{"formula": "SnSe2", "case": "sheet", "xc": "PBE", "ionization potential [eV]": 6.0}
{"formula": "ordered GeTe0.5Se0.5", "case": "atomically thin sheet", "xc": "rSCAN", "remark": "doubtful", "ionization potential [eV]": 4.5}
{"formula": "SnCdTe2", "case": "atomically thin sheet", "xc": "r2SCAN", "remark": "doubtful", "ionization potential [eV]": 5.3}
{"formula": "BiSbSeTe2", "case": "atomically thin sheet", "xc": "HSE06", "remark": "doubtful", "ionization potential [eV]": 5.3}
{"formula": "gallium selenide (GaSe)", "case": "atomically thin sheet", "xc": "PBEsol", "ionization potential [eV]": 5.9}
{"formula": "ordered SnS1.5Se0.5", "case": "atomically thin sheet", "xc": "PBEsol", "ionization potential [eV]": 6.2}
{"formula": "SnSeS", "case": "atomically thin sheet, strained +1.5% along both in-plane axes", "xc": "RPBE", "ionization potential [eV]": 6.3}
{"formula": "bismuth sulfide (Bi2S3)", "case": "atomically thin sheet", "xc": "HSE06", "ionization potential [eV]": 6.8}
{"formula": "As", "case": "sheet, +3% uniaxial strain in its plane, at right angles to a shortest lattice vector, other dimensions held", "xc": "PBEsol", "ionization potential [eV]": 4.3}
{"formula": "Mg2SnBr6", "case": "atomically thin sheet, strained -3% along both in-plane axes", "xc": "LDA", "ionization potential [eV]": 6.5}
{"formula": "ZrPtS2Se2", "case": "sheet, +3% uniaxial strain along a shortest lattice vector", "xc": "PBEsol", "remark": "doubtful", "ionization potential [eV]": 5.8}
{"formula": "SnPb3S2Se2", "case": "atomically thin sheet", "xc": "PBE", "remark": "doubtful", "ionization potential [eV]": 4.4}
{"formula": "MoSSe", "case": "atomically thin sheet, strained +1.5% along both in-plane axes", "xc": "r2SCAN", "remark": "doubtful", "ionization potential [eV]": 5.6}
{"formula": "GeSb2Se4", "case": "atomically thin sheet, strained -0.75% along both in-plane axes", "xc": "HSE06@PBE", "remark": "doubtful: the step to a band edge, which was taken from another method's bands, may not hold here", "ionization potential [eV]": 5.8}
{"formula": "ordered W0.5Mo0.5S1.5Se0.5", "case": "atomically thin sheet", "xc": "rev-vdW-DF2", "remark": "doubtful", "ionization potential [eV]": 6.0}
{"formula": "VCrCl6", "case": "atomically thin sheet, uniaxially strained in-plane by +1%, normal to a shortest lattice vector, remaining dimensions unchanged", "xc": "HSE06", "remark": "doubtful: a control may not isolate what it is meant to, or may not be quite as described", "ionization potential [eV]": 7.9}